Computed values

DFT (r2SCAN) predicts that Cu₂PO₄ (C2/c, no. 15) has a net moment of 0.00 μB/atom.